{"compound": "CaGaGe", "space_group": "P63/mmc, hexagonal", "method": "r2SCAN meta-GGA", "superconducting Tc (mu* = 0.10) [K]": 4.6, "superconducting Tc (mu* = 0.16) [K]": 2.8}
{"compound": "YScPt2Ga2", "space_group": "P-3m1, trigonal", "method": "r2SCAN meta-GGA", "superconducting Tc (mu* = 0.10) [K]": 1.8, "superconducting Tc (mu* = 0.16) [K]": 0.75}